First-principles data

Calculations on the first intermediate (IM1) of the aqueous Ga(OH)2(H2O)-PH2 + H3PO4 reaction (Ga–P cleavage, GaP cluster model) (2 further explicit waters, etchant at 1 mol/L, a path on which the metal first binds the new group; at this point: with the bond whole and a new group other than water on the metal) with ωB97M-V/SMD//B3LYP-D4 yield a Wiberg bond index of the Ga–P bond to the leaving group of 0.98, a partial charge on the central Ga from IAO population analysis of 1.11 e and an intrinsic atomic orbital (IAO) charge of the departing phosphorus of -0.19 e.